Simulation summary

Formula	System	Theory	Remark	Mean reaction energy per molecule [eV]
monoclinic HfO₂(-111) hydroxylated to 2.3 OH/nm² at terminal sites and 2.3 OH/nm² at bridging sites	full inhibitor layer of aniline (bound by aniline + OH* → C6H6N* + H2O), 1.31 nm² cell, 4.6 molecules per nm²	HSE06-D3(BJ)//r²SCAN+rVV10	r2SCAN+rVV10 missed its lab check on layers' densities and losses; the full layer is unfavourable at 200 °C and 100 Pa	0.06
bare W(110)	full inhibitor layer of butanethiol (bound by BuSH → C4H9S* + ½ H2), 1.48 nm² cell, 6.1 molecules per nm²	rev-vdW-DF2//r²SCAN+rVV10	r2SCAN+rVV10 missed its lab check on layers' densities and losses	-2.36
bare Mo(110)	full inhibitor layer of hexanethiol (bound by HexSH → C6H13S* + ½ H2), 1.54 nm² cell, 5.9 molecules per nm²	rev-vdW-DF2//r²SCAN+rVV10	r2SCAN+rVV10 missed its lab check on layers' densities and losses	-2.69
bare Ir(111)	full inhibitor layer of butanethiol (bound by BuSH → C4H9S* + ½ H2), 1.59 nm² cell, 5.7 molecules per nm²	rev-vdW-DF2//r²SCAN+rVV10	r2SCAN+rVV10 missed its lab check on layers' densities and losses	-1.61
clean TiN(100)	full inhibitor layer of iodoethane (bound by EtI → C2H5* + I*), 1.78 nm² cell, 1.7 molecules per nm²	rev-vdW-DF2//r²SCAN+rVV10	r2SCAN+rVV10 missed its lab check on layers' densities and losses; its electronic state is in doubt	-1.66